Simulation summary

Q: What does MACE-MPA-0 (machine-learned potential) give for Mg$_{2}$Sc$_{2}$MnS$_{6}$ (C2/m)?
A: The Hill shear modulus is 37.87 GPa, the Young's modulus (Voigt–Reuss–Hill average) is 93.66 GPa, the Poisson's ratio (Hill) is 0.237, the longitudinal wave speed c$_{L}$ in a polycrystal is 6.050 km/s, the polycrystalline shear wave velocity is 3.553 km/s and the Debye temperature derived from elastic moduli is 436.3 K.